First-principles data

Compound, Symmetry, Case, Theory, Energy gap at the PBEsol+U+V level [eV]
Ac2 Co1 Mn1 O6, "C2/m, monoclinic", element: Mn, PBEsol+U+V (U and V by linear response), 1.15
MnSiF6, P-31c, element: Mn, PBEsol+U+V (U and V by linear response), 6.19